Simulation summary

Formula	Method	Remark	Result
SiC2N4(100) (Pn-3m) covered by Fe(100) (Im-3m)	r²SCAN+rVV10	-	shortest interatomic distance across the interface 1.89 angstrom; potential step due to the interface dipole -2.56 eV
AgInS2(110) (I-42d) with a BeTe(110) (F-43m) overlayer	r²SCAN+rVV10	not checked against measurements	valence band lineup (BeTe measured from AgInS2) 0.67 eV; conduction band lineup (BeTe measured from AgInS2) 1.92 eV
HfPt3 on 6H-SiC(0001)	r²SCAN with HSE06 band edges	this method failed its lab check	Schottky barrier height for electrons 1.18 eV; Schottky barrier height for holes 1.73 eV
TiAl(101) (P4/mmm) covered by ZrO2(210) (Pca2_1)	r²SCAN+rVV10	an idealized interface; this method failed its lab check	inverse interfacial capacitance density in the static limit -0.1 m²/F; relaxed-ion EOT penalty 0.0 angstrom